DFT results

a-HfO2/AuCr interface / DFT (r2SCAN) (remark: a learned potential made the glass; this method failed a lab check: effective work function on HfO₂) / effective metal work function 4.22 eV
a-ZrO2/Pd3Ta interface / DFT (r2SCAN) (remark: a learned potential made the glass; this method failed a lab check: effective work function on HfO₂) / effective metal work function 4.37 eV
a-HfO2/AlRu interface / DFT (r2SCAN) (remark: a learned potential made the glass; this method failed a lab check: effective work function on HfO₂) / effective metal work function 3.80 eV
a-Al2O3/Sc3Ir interface / DFT (r2SCAN) (remark: a learned potential made the glass; this method failed a lab check: effective work function on HfO₂) / effective metal work function 3.42 eV
a-HfO2/CaLa interface / DFT (r2SCAN) (remark: a learned potential made the glass; this method failed a lab check: effective work function on HfO₂) / effective metal work function 3.30 eV
a-Al2O3/Ir3Ti interface / DFT (r2SCAN) (remark: a learned potential made the glass; this method failed a lab check: effective work function on HfO₂) / effective metal work function 4.66 eV
a-ZrO2/Au interface / DFT (r2SCAN) (remark: a learned potential made the glass; this method failed a lab check: effective work function on HfO₂) / effective metal work function 4.90 eV
a-HfO2/La3Au interface / DFT (r2SCAN) (remark: a learned potential made the glass; this method failed a lab check: effective work function on HfO₂) / effective metal work function 3.26 eV
a-SiO2/Pb interface / DFT (r2SCAN) (remark: a learned potential made the glass) / effective metal work function 3.82 eV / Φm of the separated electrode 3.86 eV / ideal work of separation with unrelaxed surfaces 0.042 J/m^2
a-ZrO2/BaY interface / DFT (r2SCAN) (remark: a learned potential made the glass; this method failed a lab check: effective work function on HfO₂) / effective metal work function 3.49 eV
a-HfO2/Pt3Rh interface / DFT (r2SCAN) (remark: a learned potential made the glass; this method failed a lab check: effective work function on HfO₂) / effective metal work function 5.06 eV
a-SiO2/CoPt interface / DFT (r2SCAN) (remark: a learned potential made the glass) / effective metal work function 4.82 eV / Φm of the separated electrode 4.99 eV / ideal work of separation with unrelaxed surfaces 0.586 J/m^2
CaMg on amorphous Al2O3 / DFT (r2SCAN) (remark: a learned potential made the glass; this method failed a lab check: effective work function on HfO₂) / effective metal work function 3.31 eV
a-HfSiO4/AlSr interface / DFT (r2SCAN) (remark: a learned potential made the glass; this method failed a lab check: effective work function on HfO₂) / effective metal work function 3.68 eV
a-Al2O3/Re interface / DFT (r2SCAN) (remark: a learned potential made the glass; this method failed a lab check: effective work function on HfO₂) / effective metal work function 4.35 eV
a-Al2O3/PbW interface / DFT (r2SCAN) (remark: a learned potential made the glass; this method failed a lab check: effective work function on HfO₂) / effective metal work function 4.14 eV
a-HfO2/Os3Ti interface / DFT (r2SCAN) (remark: a learned potential made the glass; this method failed a lab check: effective work function on HfO₂) / effective metal work function 4.14 eV
AlFe on amorphous HfO2 / DFT (r2SCAN) (remark: a learned potential made the glass; this method failed a lab check: effective work function on HfO₂) / effective metal work function 3.51 eV
a-SiO2/LaOs interface / DFT (r2SCAN) (remark: a learned potential made the glass) / effective metal work function 3.13 eV / Φm of the separated electrode 2.55 eV / ideal work of separation with unrelaxed surfaces 1.96 J/m^2
a-ZrO2/Sc3Pt interface / DFT (r2SCAN) (remark: a learned potential made the glass; this method failed a lab check: effective work function on HfO₂) / effective metal work function 3.61 eV
a-HfO2/AuCa interface / DFT (r2SCAN) (remark: a learned potential made the glass; this method failed a lab check: effective work function on HfO₂) / effective metal work function 3.30 eV
a-HfSiO4/CrIr interface / DFT (r2SCAN) (remark: a learned potential made the glass; this method failed a lab check: effective work function on HfO₂) / effective metal work function 4.70 eV
a-ZrO2/Pt3Ir interface / DFT (r2SCAN) (remark: a learned potential made the glass; this method failed a lab check: effective work function on HfO₂) / effective metal work function 5.05 eV
a-SiO2/Al3Ba interface / DFT (r2SCAN) (remark: a learned potential made the glass) / effective metal work function 2.96 eV / Φm of the separated electrode 2.19 eV / ideal work of separation with unrelaxed surfaces 1.30 J/m^2
a-HfO2/HfPt interface / DFT (r2SCAN) (remark: a learned potential made the glass; this method failed a lab check: effective work function on HfO₂) / effective metal work function 3.59 eV
a-SiO2/PtRe interface / DFT (r2SCAN) (remark: a learned potential made the glass) / effective metal work function 4.65 eV / Φm of the separated electrode 4.95 eV / ideal work of separation with unrelaxed surfaces 0.497 J/m^2
a-HfSiO4/BiTa interface / DFT (r2SCAN) (remark: a learned potential made the glass; this method failed a lab check: effective work function on HfO₂) / effective metal work function 4.37 eV
a-Al2O3/Ba interface / DFT (r2SCAN) (remark: a learned potential made the glass; this method failed a lab check: effective work function on HfO₂) / effective metal work function 3.35 eV
a-Al2O3/Os3Ta interface / DFT (r2SCAN) (remark: a learned potential made the glass; this method failed a lab check: effective work function on HfO₂) / effective metal work function 4.48 eV
a-ZrO2/Mg3Au interface / DFT (r2SCAN) (remark: a learned potential made the glass; this method failed a lab check: effective work function on HfO₂) / effective metal work function 3.57 eV
a-Al2O3/SbTa interface / DFT (r2SCAN) (remark: a learned potential made the glass; this method failed a lab check: effective work function on HfO₂) / effective metal work function 4.70 eV
a-SiO2/AuOs interface / DFT (r2SCAN) (remark: a learned potential made the glass) / effective metal work function 4.55 eV / Φm of the separated electrode 4.90 eV / ideal work of separation with unrelaxed surfaces 0.116 J/m^2